Simulation summary

SnSiO4 (F-43m), at 5 GPa / r²SCAN / lowest optical phonon at the zone centre (negative if imaginary) -167.0 cm⁻¹